Computed values

the reaction Ir(acac)(CO)2* → Ir(acac)(CO)* + CO* on Ir(211) precovered with 7.7 NH per nm², 1.82 nm² cell, acac: acetylacetonate / harmonic transition-state theory on r2SCAN+rVV10//rev-vdW-DF2 (remark: the same calculation in rev-vdW-DF2 missed its lab check on clean surfaces' barriers; it may split as it lands; the barrier may be far too high, as the path may not begin at the reactant's lowest pose; the surface itself rearranges; the layer rearranges into a higher form than its reference, and a lower one may exist; may be too fast, as any rise to the separated fragments isn't counted) / decadic logarithm of the forward rate coefficient in s⁻¹ at 200 °C: 4.7 / decadic logarithm of the forward rate coefficient in s⁻¹ at 300 °C: 6.1 / decadic logarithm of the forward rate coefficient in s⁻¹ at 400 °C: 7.1